compound; symmetry; functional; remark; ΔH_mix relative to Cd4HgSSe4 (R3m) and Mg4HgSSe4 (R3m) [meV atom⁻¹]
Mg3CdHgSSe4; Pm, monoclinic; LDA; doubtful: it includes the strain energy of another functional's geometry; 4.002